Simulation summary

vacuum-separated HfO2 (011) slab containing 12 cation planes and constructed from the non-centrosymmetric orthorhombic structure (space group Pca2_1), polar c axis, 37 Å² surface cell with 3 H2O adsorbed per face and 1 H⁺ moved from the P+ face to the P− face by one-shot HSE06 on r2SCAN+rVV10 orbitals and geometries (remark: this method missed its lab check; some molecules are loosely bound and turn easily; sensitive to the arrangement of H; the k-mesh can miss a band edge) => depth of the bulk valence band maximum below the vacuum level of the positive polar face 7.37 eV, ionisation potential from the bulk valence band maximum at the negatively polarised face 7.29 eV
a free-standing (100) film of 6 cation layers cut from monoclinic (P21/c) ZrO2, with 3 H2O taken up on each face per 28 Å² cell by one-shot HSE06 on r2SCAN+rVV10 orbitals and geometries (remark: this method missed its lab check; some molecules are loosely bound and turn easily; sensitive to the arrangement of H; the k-mesh can miss a band edge) => depth of the bulk valence band maximum below the average of the two surface vacuum levels 7.28 eV
a free-standing (111) film of 5 cation layers cut from polar orthorhombic (Pca21) Hf0.5Zr0.5O2, polar axis c, Hf and Zr in alternate planes, with 1 × (3 O replaced by 2 N) on each face per 45 Å² cell by r2SCAN+rVV10 (remark: not checked against measurements; the k-mesh can miss a band edge) => ionisation potential at the positive polar surface 4.79 eV, ionization energy of the negative polar surface 6.08 eV, electron affinity (positive polarization face) 2.03 eV, EA of the negatively polarized surface 3.32 eV, calculated VBM–CBM gap (counting any surface states) 2.76 eV
free-standing slab model of the anatase (I41/amd) TiO2 (001) surface containing 6 cation layers, 1 adsorbed H2O per face in a 2×2 cell (57 Å²) by r2SCAN+rVV10 (remark: the same calculation in HSE06 missed its lab check; sensitive to the arrangement of H; the k-mesh can miss a band edge) => depth of the bulk valence band maximum below the average of the two surface vacuum levels 7.09 eV